{"formula": "NbMoS2Se2", "sg": "P3m1", "case": "+1.6% biaxial strain in the (0001) plane", "xc": "DFT (PBEsol)", "DOS near EF (about ±0.2 eV) [states/eV per atom]": 0.488}
{"formula": "Ca3Hf3Ge2C2", "sg": "No. 115", "xc": "SCAN", "DOS near EF (about ±0.2 eV) [states/eV per atom]": 0.475}
{"formula": "α-Sc", "case": "(10-10) biaxial strain, ε∥ = +2.25%, ε⊥ = 0", "xc": "rVV10", "DOS near EF (about ±0.2 eV) [states/eV per atom]": 2.161, "average band velocity magnitude at EF [10⁵ m/s]": 2.148}
{"formula": "MgCNi3", "sg": "Pm-3m", "xc": "r2SCAN meta-GGA", "DOS near EF (about ±0.2 eV) [states/eV per atom]": 0.845}
{"formula": "Mo3Ir", "sg": "Pm-3n", "case": "-0.75% biaxial strain in the (110) plane", "xc": "DFT (PBEsol)", "DOS near EF (about ±0.2 eV) [states/eV per atom]": 1.165, "energy difference ΔE with respect to the unstrained lattice [meV per atom]": 2.498, "avg. in-plane stress (+ = tension) [GPa]": -3.410}
{"formula": "ScNbSn4", "sg": "No. 22", "xc": "DFT (PBEsol)", "DOS near EF (about ±0.2 eV) [states/eV per atom]": 0.407}
{"formula": "Zr4PtZn", "sg": "No. 12", "xc": "DFT (PBE)", "DOS near EF (about ±0.2 eV) [states/eV per atom]": 0.695}
{"formula": "Na3In", "sg": "Fm-3m", "xc": "WC", "DOS near EF (about ±0.2 eV) [states/eV per atom]": 0.579, "average band velocity magnitude at EF [10⁵ m/s]": 6.273}
{"formula": "ordered Hf0.5Ti0.5Se2", "sg": "No. 65", "xc": "TPSS", "DOS near EF (about ±0.2 eV) [states/eV per atom]": 0.119}
{"formula": "Ag2Cu2Al", "sg": "R3m", "xc": "DFT-LDA", "remark": "doubtful: the k-mesh, or the interpolation on it, may be too coarse", "DOS near EF (about ±0.2 eV) [states/eV per atom]": 0.273}
{"formula": "Nb2Ta2CN3", "sg": "No. 65", "xc": "DFT (PBEsol)", "DOS near EF (about ±0.2 eV) [states/eV per atom]": 0.374}
{"formula": "Mn2FeNi", "sg": "No. 123", "case": "uniaxial strain ε = -1.5% along [110]", "xc": "DFT (PBE)", "DOS near EF (about ±0.2 eV) [states/eV per atom]": 0.946, "degree of spin polarisation around EF [%]": 33.89, "maximum atom-resolved spin moment [μB]": 3.506, "energy difference ΔE with respect to the unstrained lattice [meV per atom]": 2.039, "uniaxial tensile stress (negative in compression) [GPa]": -3.540}